Relaxed structures from a DFT study of MoCl4 adsorbed on Mo(321) precovered with 10.8 H per nm²

They can include metastable forms and reference structures, such as a clean host or a free molecule. Learned potentials proposed many of the starting structures, and made any amorphous part.

A slab (Cl4H12Mo67), relaxed in rev-vdW-DF2 with the first 30 atoms held:
83
Lattice="9.9571 0 0 -1.9914 11.1768 0 0 0 22.5" pbc="T T F"
Mo 0 0 6
Mo 7.966 1.863 6
Mo 5.974 3.726 6
Mo 3.983 5.588 6
Mo 1.991 7.451 6
Mo 0 9.314 6
Mo 2.987 0.532 6.841
Mo 0.996 2.395 6.841
Mo 8.961 4.258 6.841
Mo 6.97 6.121 6.841
Mo 4.978 7.983 6.841
Mo 2.987 9.846 6.841
Mo 5.974 1.065 7.683
Mo 3.983 2.927 7.683
Mo 1.991 4.79 7.683
Mo 0 6.653 7.683
Mo 7.966 8.516 7.683
Mo 5.974 10.379 7.683
Mo 8.961 1.597 8.525
Mo 6.97 3.46 8.525
Mo 4.978 5.322 8.525
Mo 2.987 7.185 8.525
Mo 0.996 9.048 8.525
Mo -0.996 10.911 8.525
Mo 3.983 0.266 9.366
Mo 1.991 2.129 9.366
Mo 0 3.992 9.366
Mo 7.966 5.854 9.366
Mo 5.974 7.717 9.366
Mo 3.983 9.58 9.366
Mo 6.976 0.797 10.202
Mo 4.982 2.653 10.184
Mo 3 4.534 10.236
Mo 1.023 6.385 10.217
Mo -0.974 8.25 10.207
Mo 6.989 10.119 10.203
Mo 6.001 5.038 11.049
Mo 0.026 1.332 11.062
Mo 8.004 3.189 11.064
Mo 4.022 6.91 11.076
Mo 2.029 8.763 11.061
Mo 0.031 10.638 11.057
Mo 4.956 0.001 11.897
Mo 2.995 1.848 11.888
Mo 1.003 3.715 11.905
Mo -0.952 5.583 11.885
Mo 6.993 7.452 11.865
Mo 4.995 9.31 11.862
Mo 7.948 0.49 12.744
Mo 5.956 2.365 12.729
Mo 3.993 4.197 12.736
Mo 0.01 7.98 12.746
Mo 7.974 9.807 12.729
Mo 1.999 6.072 12.845
Mo 7.003 4.844 13.464
Mo 3.038 8.589 13.542
Mo 0.997 1.101 13.563
Mo 8.872 2.946 13.613
Mo 5.002 6.728 13.569
Mo 1.029 10.396 13.556
H 3.476 5.513 14.027
H 9.111 1.076 14.18
H -0.864 10.437 14.202
Mo -0.019 5.4 14.301
Mo 7.943 7.245 14.302
H 1.186 8.674 14.318
Mo 5.959 9.098 14.307
Mo 3.918 1.575 14.445
Mo 1.819 3.386 14.362
Mo 4.056 10.932 14.354
H 1.596 6.416 14.612
H 4.312 7.894 14.889
Mo 5.978 3.127 15.113
H 2.958 0.125 15.19
H 1.143 1.895 15.268
H -0.698 6.626 15.539
H 7.258 8.498 15.541
H 0.823 4.317 15.617
H 5.269 10.216 15.613
Cl 6.149 5.602 15.728
Cl 8.208 2.89 16.103
Cl 3.606 3.416 16.194
Cl 5.431 0.891 16.411

A slab (Cl4H12Mo67), relaxed in rev-vdW-DF2 with the first 30 atoms held:
83
Lattice="9.9571 0 0 -1.9914 11.1768 0 0 0 22.5" pbc="T T F"
Mo 0 0 6
Mo 7.966 1.863 6
Mo 5.974 3.726 6
Mo 3.983 5.588 6
Mo 1.991 7.451 6
Mo 0 9.314 6
Mo 2.987 0.532 6.841
Mo 0.996 2.395 6.841
Mo 8.961 4.258 6.841
Mo 6.97 6.121 6.841
Mo 4.978 7.983 6.841
Mo 2.987 9.846 6.841
Mo 5.974 1.065 7.683
Mo 3.983 2.927 7.683
Mo 1.991 4.79 7.683
Mo 0 6.653 7.683
Mo 7.966 8.516 7.683
Mo 5.974 10.379 7.683
Mo 8.961 1.597 8.525
Mo 6.97 3.46 8.525
Mo 4.978 5.322 8.525
Mo 2.987 7.185 8.525
Mo 0.996 9.048 8.525
Mo -0.996 10.911 8.525
Mo 3.983 0.266 9.366
Mo 1.991 2.129 9.366
Mo 0 3.992 9.366
Mo 7.966 5.854 9.366
Mo 5.974 7.717 9.366
Mo 3.983 9.58 9.366
Mo 6.993 0.805 10.214
Mo 4.982 2.659 10.178
Mo 2.989 4.529 10.201
Mo 1.001 6.402 10.223
Mo -0.977 8.254 10.227
Mo 6.989 10.12 10.209
Mo 6.006 5.037 11.049
Mo 0.037 1.333 11.064
Mo 7.999 3.192 11.06
Mo 4.015 6.887 11.06
Mo 2.035 8.773 11.056
Mo 0.048 10.623 11.067
Mo 4.978 0.013 11.909
Mo 3.012 1.876 11.874
Mo 1.006 3.729 11.878
Mo -0.978 5.564 11.92
Mo 6.966 7.44 11.864
Mo 5.003 9.308 11.913
Mo 5.963 2.376 12.718
Mo 3.977 4.202 12.718
Mo 1.947 6.116 12.723
Mo 7.982 0.514 12.766
Mo -0.001 7.942 12.779
Mo 7.988 9.822 12.762
Mo 1.065 1.067 13.479
Mo 6.938 4.779 13.534
Mo 4.944 6.627 13.505
Mo 2.949 8.525 13.523
Mo 1.059 10.447 13.51
Mo 8.988 2.934 13.638
H 9.165 1.066 14.199
Mo 2.083 3.63 14.332
H 3.075 6.82 14.269
Mo 7.932 7.167 14.284
H 1.131 8.688 14.308
Mo 5.905 9.038 14.304
H 3.609 4.8 14.42
Mo -0.128 5.324 14.382
Mo 4.058 10.92 14.393
Mo 3.997 1.586 14.51
H 0.711 2.394 14.714
H 7.765 9.169 14.668
H 2.344 0.377 14.882
Mo 6.758 2.353 15.007
H 6.136 7.361 15.134
H 4.05 9.099 15.055
H 1.429 4.985 15.418
H 5.64 10.577 15.359
H -0.886 6.49 15.637
Cl 5.969 4.551 15.848
Cl 8.889 3.364 16.148
Cl 2.968 2.812 16.423
Cl 5.381 0.798 16.518

A slab (Cl4H12Mo67), relaxed in rev-vdW-DF2 with the first 30 atoms held:
83
Lattice="9.9571 0 0 -1.9914 11.1768 0 0 0 22.5" pbc="T T F"
Mo 0 0 6
Mo 7.966 1.863 6
Mo 5.974 3.726 6
Mo 3.983 5.588 6
Mo 1.991 7.451 6
Mo 0 9.314 6
Mo 2.987 0.532 6.841
Mo 0.996 2.395 6.841
Mo 8.961 4.258 6.841
Mo 6.97 6.121 6.841
Mo 4.978 7.983 6.841
Mo 2.987 9.846 6.841
Mo 5.974 1.065 7.683
Mo 3.983 2.927 7.683
Mo 1.991 4.79 7.683
Mo 0 6.653 7.683
Mo 7.966 8.516 7.683
Mo 5.974 10.379 7.683
Mo 8.961 1.597 8.525
Mo 6.97 3.46 8.525
Mo 4.978 5.322 8.525
Mo 2.987 7.185 8.525
Mo 0.996 9.048 8.525
Mo -0.996 10.911 8.525
Mo 3.983 0.266 9.366
Mo 1.991 2.129 9.366
Mo 0 3.992 9.366
Mo 7.966 5.854 9.366
Mo 5.974 7.717 9.366
Mo 3.983 9.58 9.366
Mo 6.979 0.795 10.199
Mo 4.983 2.656 10.19
Mo 3.001 4.532 10.24
Mo 1.018 6.384 10.216
Mo -0.972 8.251 10.21
Mo 6.993 10.114 10.198
Mo 6.008 5.039 11.049
Mo 2.028 8.754 11.049
Mo 0.026 1.325 11.059
Mo 8.004 3.191 11.062
Mo 4.023 6.902 11.062
Mo 0.039 10.627 11.053
Mo 2.998 1.855 11.901
Mo 1.002 3.707 11.903
Mo -0.947 5.585 11.889
Mo 7 7.452 11.868
Mo 4.99 9.303 11.858
Mo 2.965 11.17 11.914
Mo 7.937 0.489 12.711
Mo 5.963 2.347 12.723
Mo 3.997 4.174 12.746
Mo 7.978 9.79 12.733
Mo 2.014 6.073 12.803
Mo 0.029 7.953 12.765
Mo 0.996 1.068 13.525
Mo 6.994 4.829 13.469
Mo 5.03 6.669 13.526
Mo 3.073 8.552 13.55
Mo 1.024 10.366 13.544
Mo 8.894 2.957 13.598
H 9.122 1.103 14.134
H -0.883 10.439 14.206
Mo -0.055 5.345 14.315
H 3.22 6.794 14.267
Mo 7.925 7.203 14.323
H 1.214 8.601 14.285
Mo 5.983 9.076 14.311
Mo 1.803 3.393 14.41
Mo 4.043 10.901 14.367
Mo 3.891 1.531 14.462
H 1.947 5.313 14.521
Mo 5.936 3.084 15.092
H 4.038 9.149 15.139
H 2.982 0.052 15.205
H 1.25 1.837 15.246
H 5.664 10.648 15.288
H -0.74 6.557 15.573
H 7.25 8.461 15.566
H 0.692 4.156 15.664
Cl 6.102 5.606 15.726
Cl 8.171 2.844 16.073
Cl 3.601 3.418 16.203
Cl 5.402 0.866 16.44

A slab (Cl4H12Mo67), relaxed in rev-vdW-DF2 with the first 30 atoms held:
83
Lattice="9.9571 0 0 -1.9914 11.1768 0 0 0 22.5" pbc="T T F"
Mo 0 0 6
Mo 7.966 1.863 6
Mo 5.974 3.726 6
Mo 3.983 5.588 6
Mo 1.991 7.451 6
Mo 0 9.314 6
Mo 2.987 0.532 6.841
Mo 0.996 2.395 6.841
Mo 8.961 4.258 6.841
Mo 6.97 6.121 6.841
Mo 4.978 7.983 6.841
Mo 2.987 9.846 6.841
Mo 5.974 1.065 7.683
Mo 3.983 2.927 7.683
Mo 1.991 4.79 7.683
Mo 0 6.653 7.683
Mo 7.966 8.516 7.683
Mo 5.974 10.379 7.683
Mo 8.961 1.597 8.525
Mo 6.97 3.46 8.525
Mo 4.978 5.322 8.525
Mo 2.987 7.185 8.525
Mo 0.996 9.048 8.525
Mo -0.996 10.911 8.525
Mo 3.983 0.266 9.366
Mo 1.991 2.129 9.366
Mo 0 3.992 9.366
Mo 7.966 5.854 9.366
Mo 5.974 7.717 9.366
Mo 3.983 9.58 9.366
Mo 6.98 0.804 10.213
Mo 4.986 2.65 10.181
Mo 2.995 4.524 10.233
Mo 1.018 6.385 10.218
Mo -0.977 8.249 10.212
Mo 6.997 10.114 10.223
Mo 6.002 5.027 11.033
Mo 0.027 1.332 11.067
Mo 7.995 3.2 11.065
Mo 4.024 6.907 11.065
Mo 2.031 8.76 11.065
Mo 0.029 10.637 11.056
Mo 4.96 0.007 11.893
Mo 2.981 1.849 11.888
Mo 1.006 3.716 11.902
Mo -0.965 5.578 11.891
Mo 6.995 7.443 11.888
Mo 4.989 9.329 11.865
Mo 5.948 2.374 12.738
Mo 3.994 4.224 12.714
Mo -0.015 7.977 12.745
Mo 7.958 0.521 12.755
Mo 1.984 6.081 12.822
Mo 7.969 9.819 12.751
Mo 1.034 1.129 13.54
Mo 4.965 6.691 13.464
Mo 2.994 8.578 13.534
Mo 1.051 10.395 13.538
Mo 8.902 2.93 13.587
Mo 6.986 4.831 13.554
H 3.475 5.506 14.024
H -0.776 10.388 14.128
H 7.011 10.658 14.17
Mo -0.005 5.407 14.303
Mo 7.903 7.206 14.326
H 1.16 8.689 14.325
Mo 5.863 9.051 14.33
Mo 1.851 3.399 14.352
Mo 3.99 10.928 14.372
Mo 3.979 1.588 14.454
H 1.589 6.456 14.592
H 4.442 7.832 14.907
H 2.82 0.221 15.085
Mo 6.2 2.935 15.153
H 1.178 1.929 15.262
H -0.594 6.737 15.469
H 0.836 4.311 15.619
H 7.096 8.363 15.581
H 5.126 10.101 15.65
Cl 8.378 2.268 15.951
Cl 6.713 5.274 16.022
Cl 3.807 3.512 16.085
Cl 5.237 0.707 16.493
